Calculated properties

Dy4Sb3Se in No. 65 / r2SCAN meta-GGA / ΔE_f -1.56 eV atom⁻¹